Calculated properties

- C–N bond scission in CN* to give C* + N* on Ru(0001) at a precoverage of 5.9 N nm⁻², 1.02 nm² cell: harmonic transition-state theory on r2SCAN+rVV10//rev-vdW-DF2 (remark: the same calculation in rev-vdW-DF2 missed its lab check on clean surfaces' barriers) log10 of the forward rate constant in s⁻¹ at 200 °C -13.3, log10 of the forward rate constant in s⁻¹ at 300 °C -8.8, log10 of the forward rate constant in s⁻¹ at 400 °C -5.6, common logarithm of the rate constant of the back reaction in s⁻¹ per site, at 300 °C and unit coverages -3.1
- the reaction BHOC(CH3)(CHC(CH3)(O))* → acac* + BH* on Mo(111), acac: acetylacetonate: harmonic transition-state theory on optB88-vdW//rev-vdW-DF2 (remark: the same calculation in rev-vdW-DF2 missed its lab check on barriers; the barrier may be too low, as DFT didn't follow the whole path) log10 of the forward rate constant in s⁻¹ at 200 °C 5.7, log10 of the forward rate constant in s⁻¹ at 300 °C 6.9, log10 of the forward rate constant in s⁻¹ at 400 °C 7.8, common logarithm of the rate constant of the back reaction in s⁻¹ per site, at 300 °C and unit coverages 3.5